Calculated properties

r²SCAN+U run on Li₄Mn₃Fe(BO₃)₄ (P1) finished: conduction-band effective mass at 15° from the c axis = 0.60 m_0, electron mass 15° off the a-axis = 0.78 m_0, effective mass of electrons (10° from the normal to the a–c plane) = 0.99 m_0